Simulation summary

1. ordered Cs0.5K0.5F (P4/mmm), (1 1 0) slab, thickness t = 5.8 Å: PBE specific surface energy 0.09 J/m^2